With rev-vdW-DF2, we obtain for the reaction Ta((CH3)3CN)(N(CH3)2)3(NH)* + H* → Ta((CH3)3CN)(N(CH3)2)2(NH)* + HN(CH3)2* on N-terminated ε-TaN(10-11) (remark: a much lower path may exist) a Ta–N distance in the transition state, breaking bond of 2.65 angstrom, a TS N···H distance (bond formation) of 1.42 angstrom, a magnitude of the imaginary frequency at the transition state in the rigid-slab approximation of 1354 cm^-1, a net QTAIM charge on the adsorbate in the transition state of -0.70 e and a ZPE(TS) − ZPE(reactant state) of -0.03 eV. With rev-vdW-DF2, we obtain for the reaction Ta(N(CH3)2)3* → Ta(N(CH3)2)2* + N(CH3)2* on Al-terminated Al3Ta(110) a Ta–N distance in the transition state, breaking bond of 2.78 angstrom, a magnitude of the imaginary frequency at the transition state in the rigid-slab approximation of 168 cm^-1, a net QTAIM charge on the adsorbate in the transition state of -1.16 e and a ZPE(TS) − ZPE(reactant state) of -0.04 eV.